With r2SCAN+U, we obtain for trippkeite copper(II) metaarsenite (310) a surface energy of 0.21 J/m^2. With r2SCAN+rVV10, we obtain for Ca11LaCd10As9Se9 [Cm] a mean atomic volume of 25.4 Å3/atom.